{"compound": "Ba2Nb2O7", "space_group": "C2/m", "system": "-1.5% uniaxial strain along [010]", "method": "r2SCAN", "lowest optical phonon at the zone centre (negative if imaginary) [cm⁻¹]": 57.11, "mean electronic relative permittivity": 3.112, "long-wavelength refractive index (mean over directions)": 1.764}